{"compound": "Si supercell with 1 Si removed and 1 C, 1 N and 2 H inserted (q = −1, structure 698363)", "method": "DFT-r2SCAN", "energy difference ΔE with respect to the starting configuration [eV]": -1.68}